Computed values

When Ba₄AgAu₂Bi (R3̄m) is calculated with HSE06, the formation energy is -0.68 eV per atom.